First-principles data

LDA on PBEsol geometries gives a random distribution of tantalum vacancies in TaN (tantalum mononitride) (Fm-3m) (2.9 per 100 lattice sites, or 6% of the Ta sites) (remark: the perfect host distorts too) a DOS at EF of 0.31 states/(eV atom).
PBEsol on rescaled r²SCAN geometries gives a free-standing 0.55 nm diameter [001] nanowire of TiSi (Pnma) (8 atoms per repeat, as Ti4Si4) (remark: a lower magnetic state may have been missed; the density wasn't fully converged) a DOS at EF of 1.23 states/(eV atom).
LDA on PBEsol geometries predicts that P randomly substituted for Si in CoSi (cobalt monosilicide) (P2_13) (12.0 per 100 lattice sites, or 24% of the Si sites) has a DOS at EF of 0.52 states/(eV atom).
DFT-r2SCAN predicts that a free-standing 0.96 nm diameter [0001] nanowire of MoP (P-6m2) (16 atoms per repeat, as Mo8P8) (remark: magnetic here, unlike the bulk, perhaps spuriously; functionals differ widely on its moments) has a DOS at EF of 0.320 states/(eV atom).
PBEsol + non-self-consistent spin-orbit coupling on rescaled r²SCAN geometries gives a freestanding 0.45 nm thick membrane with (110) surface orientation, made of Mo (molybdenum) (Im-3m) (2 atomic layers) a DOS at EF of 0.985 states/(eV atom).
LDA on PBEsol geometries predicts that B atoms randomly occupying interstitial sites in Cu (copper) (Fm-3m) (2.9 per 100 lattice sites) has a DOS at EF of 0.30 states/(eV atom).
RPBE on rescaled r²SCAN geometries gives a free-standing [110] nanowire (d = 1.21 nm) of IrAl (Pm-3m) (36 atoms per repeat, as Al18Ir18) (remark: functionals differ widely on its moments) a DOS at EF of 0.899 states/(eV atom).
DFT-r2SCAN gives a free-standing [100] nanowire (d = 0.57 nm) of Au (gold) (Fm-3m) (6 atoms per repeat) (remark: partly reconstructed from the ideal cut) a DOS at EF of 0.203 states/(eV atom).
r²SCAN on PBEsol geometries predicts that P randomly substituted for Si in NiSi (nickel monosilicide) (Pnma) (6.2 per 100 lattice sites, or 12% of the Si sites) has a DOS at EF of 0.30 states/(eV atom).
PBEsol on rescaled r²SCAN geometries gives a free-standing 1.9 nm thick (100) film of RuSi (Pm-3m) (13 atomic layers, both faces Si-terminated) a DOS at EF of 0.405 states/(eV atom).
RPBE on rescaled r²SCAN geometries predicts that a free-standing [110] nanowire (d = 0.8 nm) of NbAs (niobium arsenide) (I4_1md) (14 atoms per repeat, as Nb7As7) (remark: partly reconstructed from the ideal cut) has a DOS at EF of 0.467 states/(eV atom).
DFT-r2SCAN predicts that a freestanding 0.78 nm thick membrane with (001) surface orientation, made of MoSi2 (molybdenum disilicide) (I4/mmm) (6 atomic layers, both faces Si-terminated and cut 1.29 Å above the next Mo layer, with 9.7 F atoms/nm² adsorbed in an ordered layer on the top face) has a density of states at the Fermi energy per conductor atom of 0.378 states/(eV atom).
DFT-r2SCAN gives a free-standing [110] nanowire (d = 0.97 nm) of Ir (iridium) (Fm-3m) (14 atoms per repeat) (remark: magnetic here, unlike the bulk, perhaps spuriously; functionals differ widely on its moments) a DOS at EF of 1.13 states/(eV atom).
LDA on PBEsol geometries predicts that C atoms randomly occupying interstitial sites in Ta (tantalum metal) (Im-3m) (3.0 per 100 lattice sites) has a DOS at EF of 1.1 states/(eV atom).
DFT-r2SCAN gives a free-standing 1.02 nm thick (100) film of Al3Sc (Pm-3m) (5 atomic layers, both faces Al-terminated, with 6 F atoms/nm² adsorbed in an ordered layer on the top face) a density of states at the Fermi energy per conductor atom of 0.485 states/(eV atom).
LDA on PBEsol geometries gives a random distribution of hafnium vacancies in HfSi (hafnium monosilicide) (Pnma) (6.2 per 100 lattice sites, or 12% of the Hf sites) a DOS at EF of 0.41 states/(eV atom).